orthorhombic W₅Sc (space group Cmmm, No. 65) | vdW-DF | density of electronic states g(E) within roughly 0.2 eV on either side of the Fermi level 0.662 states/eV per atom
orthorhombic Cu₄TiAgPt₄ (space group Pmmm, No. 47), at a pressure of 10 GPa | LDA | density of electronic states g(E) within roughly 0.2 eV on either side of the Fermi level 0.496 states/eV per atom
tetragonal AgCd₂Fe (space group P4/mmm, No. 123), under biaxial strain of +2% in the (001) plane | r2SCAN | density of electronic states g(E) within roughly 0.2 eV on either side of the Fermi level 0.462 states/eV per atom | average Fermi velocity 6.433 10⁵ m/s | spin polarization near the Fermi level -39.81 % | maximum site-projected spin moment 3.047 μB | elastic strain energy 1.510 meV atom⁻¹ | average in-plane normal stress (+ tensile, − compressive) 0.689 GPa
orthorhombic Pt₃CuMo₄ (space group Amm2, No. 38) | HSE06 | density of electronic states g(E) within roughly 0.2 eV on either side of the Fermi level 0.438 states/eV per atom
hexagonal Cu₄SrBa (space group P6/mmm, No. 191) | WC | density of electronic states g(E) within roughly 0.2 eV on either side of the Fermi level 0.453 states/eV per atom
trigonal ReHf₂S₃Te₃ (space group P3m1, No. 156) | LDA | density of electronic states g(E) within roughly 0.2 eV on either side of the Fermi level 0.457 states/eV per atom
Hf3Al2B4 (space group R32), +1.6% uniaxial strain along [1-100] | BEEF-vdW | density of electronic states g(E) within roughly 0.2 eV on either side of the Fermi level 0.135 states/eV per atom | elastic strain energy 2.778 meV atom⁻¹ | uniaxial stress σ (positive in tension) 4.419 GPa
LaPdAg2 (space group R3m) | MN12-L | density of electronic states g(E) within roughly 0.2 eV on either side of the Fermi level 0.484 states/eV per atom | average Fermi velocity 5.231 10⁵ m/s
orthorhombic InBiSb₂Te₆ (space group Imm2, No. 44) | optB86b-vdW (remark: doubtful) | density of electronic states g(E) within roughly 0.2 eV on either side of the Fermi level 0.460 states/eV per atom
Ca2La4Sn2ON (space group I4/mmm) | PBEsol | density of electronic states g(E) within roughly 0.2 eV on either side of the Fermi level 0.649 states/eV per atom | VRH shear modulus G 43.13 GPa | Hill-averaged Young's modulus 107.7 GPa | C11 120.0 GPa | C12 61.27 GPa | C13 42.36 GPa
hexagonal Zn₂AuAgZr₂ (space group P-6m2, No. 187), at a pressure of 2.5 GPa | PBEsol | density of electronic states g(E) within roughly 0.2 eV on either side of the Fermi level 0.518 states/eV per atom
rhombohedral CrY₂N (space group R-3m, No. 166), under biaxial strain of -1.5% in the (0001) plane | r2SCAN | density of electronic states g(E) within roughly 0.2 eV on either side of the Fermi level 0.520 states/eV per atom | average Fermi velocity 3.300 10⁵ m/s | spin polarization near the Fermi level 13.75 % | maximum site-projected spin moment 4.127 μB | elastic strain energy 5.586 meV atom⁻¹ | average in-plane normal stress (+ tensile, − compressive) -3.042 GPa
CrB-type YSi (space group Cmcm, No. 63), ε_[100] = +0.8%, uniaxial | r2SCAN | density of electronic states g(E) within roughly 0.2 eV on either side of the Fermi level 0.477 states/eV per atom | average Fermi velocity 4.771 10⁵ m/s | elastic strain energy 0.611 meV atom⁻¹ | uniaxial stress σ (positive in tension) 1.161 GPa
cubic CuMoNbTi (space group F-43m, No. 216) | SCAN | density of electronic states g(E) within roughly 0.2 eV on either side of the Fermi level 0.906 states/eV per atom | average Fermi velocity 3.525 10⁵ m/s
tetragonal Al₂PtNi (space group P4/mmm, No. 123), ε_[001] = +1.6%, uniaxial | PBEsol | density of electronic states g(E) within roughly 0.2 eV on either side of the Fermi level 0.433 states/eV per atom | average Fermi velocity 6.332 10⁵ m/s
orthorhombic NiRuMo₂ (space group Pmmm, No. 47) | revTPSS | density of electronic states g(E) within roughly 0.2 eV on either side of the Fermi level 0.927 states/eV per atom | average Fermi velocity 3.583 10⁵ m/s | relative energy vs. the P4/mmm polymorph 50.11 meV atom⁻¹